Simulation summary

- t-phase Hf₀.₅Zr₀.₅O₂ (space group P42/nmc) with 6.25 cation% Ge, polar-phase (001) in-plane lattice, ε∥ = -2%, this phase in its lowest-energy epitaxial orientation, single quasirandom Hf₁₅Zr₁₅Ge₂O₆₄ supercell: LDA (remark: the same calculation in r2SCAN+rVV10 missed its lab check) energy relative to the polar Pca21 film -13.1 meV per formula unit
- Hf₀.₅Zr₀.₅O₂ with the monoclinic P21/c structure, Sc acceptors on 6.25% of the cation sublattice, O-site vacancies (1.56%) providing charge compensation, polar-phase (111) in-plane lattice, ε∥ = -1%, this phase in its lowest-energy epitaxial orientation, single quasirandom Hf₁₅Zr₁₅Sc₂O₆₃ supercell: GGA-PBEsol (remark: not checked against measurements; the monoclinic phase is strongly distorted) energy relative to the polar Pca21 film 18.3 meV per formula unit
- ZrO₂ with the monoclinic P21/c structure, Ca acceptors on 3.12% of the cation sublattice, O-site vacancies (1.56%) providing charge compensation, polar-phase (111) in-plane lattice, ε∥ = +1%, this phase in its lowest-energy epitaxial orientation, single quasirandom Zr₃₁CaO₆₃ supercell: r2SCAN+rVV10 (remark: not checked against measurements) energy relative to the polar Pca21 film 24.8 meV per formula unit
- polar Pca2₁ orthorhombic ZrO₂, on a (001) polar-phase template at 0% epitaxial strain, each phase in its own minimum-energy orientation: HSE06 on r2SCAN+rVV10 geometries (remark: not checked against measurements) energy relative to the polar Pca21 film 0.0 meV per formula unit
- Ti-doped monoclinic HfO₂ (P21/c) with 6.25% of cation sites substituted, polar-phase (001) in-plane lattice, ε∥ = -2%, this phase in its lowest-energy epitaxial orientation, single quasirandom Hf₃₀Ti₂O₆₄ supercell: LDA (remark: not checked against measurements) energy relative to the polar Pca21 film -45.6 meV per formula unit
- t-phase ZrO₂ (space group P42/nmc) with 6.25 cation% Ge, polar-phase (111) in-plane lattice, ε∥ = -1%, this phase in its lowest-energy epitaxial orientation, single quasirandom Zr₃₀Ge₂O₆₄ supercell: r²SCAN (remark: the same calculation in r2SCAN+rVV10 missed its lab check) energy relative to the polar Pca21 film -21.4 meV per formula unit
- monoclinic HfO₂ (P21/c), on a (101) polar-phase template at +1% epitaxial strain, each phase in its own minimum-energy orientation: HSE06 on r2SCAN+rVV10 geometries (remark: not checked against measurements; the monoclinic phase is strongly distorted) energy relative to the polar Pca21 film 27.1 meV per formula unit
- polar Pca2₁ orthorhombic Hf₀.₅Zr₀.₅O₂, polar-phase (111) in-plane lattice, ε∥ = +3%, this phase in its lowest-energy epitaxial orientation, single quasirandom Hf₁₆Zr₁₆O₆₄ supercell: r²SCAN (remark: not checked against measurements) energy relative to the polar Pca21 film 0.0 meV per formula unit